Computed values

Compound; Symmetry; Method; Atomic volume [Å³ per atom]
BeAg2GeS4; No. 121; r2SCAN+rVV10; 19.5